Relaxed structures from a DFT study of Pt(MeCp)Me3 adsorbed on hydroxylated rutile SnO2(110), with 4.7 terminal OH and 4.7 bridging OH per nm²

They can include metastable forms and reference structures, such as a clean host or a free molecule. Learned potentials proposed many of the starting structures, and made any amorphous part.

A slab (C9H40O108PtSn48), relaxed in r2SCAN+rVV10 with the first 90 atoms held:
206
Lattice="11.7086 0 0 4.0184 10.9974 0 0 0 36" pbc="T T F"
H 0.828 0.143 5.003
H 3.453 1.976 5.006
H 6.062 3.806 5
H 8.692 5.643 5.003
H 11.317 7.475 5.007
H 13.927 9.304 5.001
O 2.922 1.295 5.444
O 5.537 3.125 5.444
O 8.164 4.962 5.444
O 10.786 6.794 5.445
O 13.402 8.622 5.445
O 4.319 10.459 5.444
H 6.565 1.755 5.693
H 9.187 3.588 5.692
H 11.807 5.422 5.694
H 2.718 7.256 5.695
H 5.341 9.089 5.694
H 7.963 10.921 5.693
O 7.095 1.01 6.107
O 9.716 2.843 6.107
O 12.337 4.676 6.109
O 3.249 6.51 6.108
O 5.871 8.343 6.108
O 8.492 10.176 6.108
O 9.669 0.12 7.24
O 12.29 1.953 7.241
O 3.202 3.786 7.242
O 5.824 5.619 7.24
O 8.445 7.452 7.241
O 11.066 9.284 7.242
Sn 2.659 1.777 7.392
Sn 5.279 3.61 7.392
Sn 7.901 5.443 7.391
Sn 10.522 7.275 7.392
Sn 13.143 9.109 7.392
Sn 4.056 10.942 7.392
Sn 8.5 1.793 7.465
Sn 11.122 3.626 7.466
Sn 2.034 5.459 7.466
Sn 4.655 7.292 7.465
Sn 7.277 9.125 7.465
Sn 9.898 10.958 7.466
O 4.719 1.633 7.638
O 7.339 3.466 7.635
O 9.961 5.299 7.638
O 12.582 7.132 7.638
O 3.494 8.965 7.635
O 6.116 10.798 7.637
O 7.262 0.776 8.745
O 9.883 2.609 8.745
O 12.504 4.442 8.746
O 3.417 6.274 8.745
O 6.038 8.107 8.745
O 8.659 9.94 8.746
O 11.658 0.071 9.449
O 2.571 1.904 9.449
O 5.192 3.738 9.449
O 7.813 5.571 9.449
O 10.434 7.403 9.45
O 13.056 9.236 9.45
Sn 1.314 0.911 10.747
O 5.114 1.058 10.712
Sn 3.936 2.744 10.747
O 7.735 2.891 10.712
Sn 6.556 4.577 10.747
O 10.356 4.724 10.713
Sn 9.178 6.41 10.747
O 12.977 6.557 10.713
Sn 11.799 8.243 10.747
O 3.89 8.39 10.713
Sn 14.42 10.076 10.748
O 6.511 10.223 10.714
Sn 7.173 0.904 10.802
Sn 9.794 2.737 10.802
Sn 12.415 4.57 10.802
Sn 3.328 6.403 10.802
Sn 5.949 8.236 10.802
Sn 8.57 10.069 10.803
O 9.226 0.759 10.857
O 11.847 2.592 10.857
O 2.76 4.425 10.857
O 5.381 6.258 10.858
O 8.002 8.091 10.858
O 10.623 9.924 10.857
O 2.657 1.782 12.054
O 5.278 3.615 12.054
O 7.899 5.448 12.054
O 10.52 7.28 12.055
O 13.141 9.114 12.055
O 4.054 10.947 12.054
O 7.123 0.977 12.848
O 9.743 2.808 12.848
O 12.366 4.642 12.848
O 3.277 6.475 12.848
O 5.898 8.308 12.848
O 8.519 10.141 12.848
O 9.641 0.166 14.045
O 12.263 1.997 14.043
O 3.175 3.831 14.043
O 5.797 5.664 14.045
O 8.418 7.497 14.044
O 11.038 9.329 14.045
Sn 11.694 0.02 14.099
Sn 2.607 1.853 14.098
Sn 5.229 3.686 14.099
Sn 7.85 5.519 14.1
Sn 10.471 7.351 14.102
Sn 13.091 9.185 14.101
Sn 5.845 0.013 14.153
O 4.666 1.699 14.191
Sn 8.466 1.847 14.157
O 7.288 3.532 14.189
Sn 11.087 3.679 14.152
O 9.909 5.365 14.192
Sn 13.709 5.512 14.156
O 12.529 7.197 14.191
Sn 4.621 7.345 14.155
O 3.442 9.031 14.191
Sn 7.242 9.178 14.154
O 6.063 10.864 14.192
O 7.209 0.849 15.452
O 9.835 2.685 15.455
O 12.452 4.513 15.453
O 3.366 6.349 15.453
O 5.988 8.182 15.452
O 8.608 10.016 15.452
O 11.603 0.15 16.156
O 2.518 1.982 16.154
O 5.14 3.811 16.154
O 7.766 5.646 16.156
O 10.381 7.478 16.16
O 13.001 9.314 16.157
O 5.062 1.12 17.272
O 7.68 2.952 17.25
O 10.309 4.787 17.279
O 12.927 6.622 17.252
O 3.839 8.456 17.259
O 6.46 10.283 17.265
Sn 1.281 0.959 17.428
Sn 3.903 2.795 17.435
Sn 6.524 4.628 17.432
Sn 9.144 6.459 17.442
Sn 11.767 8.292 17.439
Sn 14.385 10.126 17.438
Sn 7.123 0.977 17.508
Sn 9.74 2.812 17.512
Sn 12.367 4.644 17.507
Sn 3.276 6.478 17.512
Sn 5.898 8.307 17.509
Sn 8.521 10.139 17.509
O 9.2 0.801 17.66
O 11.821 2.635 17.689
O 2.736 4.467 17.654
O 5.354 6.301 17.657
O 7.975 8.133 17.667
O 10.597 9.966 17.666
O 2.686 1.734 18.787
O 5.309 3.581 18.79
O 7.929 5.405 18.794
O 10.549 7.245 18.799
O 13.172 9.074 18.796
O 4.086 10.911 18.797
H 3.224 0.986 19.188
H 5.835 2.841 19.214
H 8.455 4.649 19.201
H 11.077 6.505 19.221
H 13.707 8.329 19.209
H 4.617 10.161 19.204
O 12.167 5.186 19.44
O 6.876 1.467 19.458
O 9.43 3.271 19.457
O 3.034 6.982 19.457
O 5.627 8.784 19.459
O 8.25 10.62 19.459
H 6.366 0.783 19.913
H 8.865 2.593 19.859
H 2.521 6.306 19.925
H 5.077 8.107 19.881
H 7.72 9.936 19.893
H 11.897 4.47 20.032
H 2.789 4.007 20.398
H 11.736 2.214 20.494
H 2.333 0.624 21.196
H 3.629 2.791 21.389
C 3.157 3.778 21.399
C 11.771 2.319 21.57
H 3.901 4.521 21.688
H 12.533 6.061 21.747
H 5.157 10.483 21.81
H 10.323 3.961 21.954
C 1.728 0.37 22.069
C 11.011 3.227 22.346
H 2.509 6.181 22.303
C 0.847 1.505 22.46
C 13.23 5.779 22.538
Pt 1.566 3.722 22.706
H 2.404 0.097 22.88
H 12.898 6.206 23.485
C 11.314 3.006 23.724
C 12.257 1.936 23.779
H 3.579 4.958 23.926
H 3.649 3.206 24.213
C 2.987 4.072 24.151
H 10.878 3.52 24.565
H 0.989 1.528 24.678
H 2.478 4.215 25.106
